Simulation summary

Mo3ReS8 (Imm2, orthorhombic); PBE+D3(BJ); V/N: 17.2 Å3/atom
MgZn5S3Se3 (Pm); PBEsol; V/N: 21.3 Å3/atom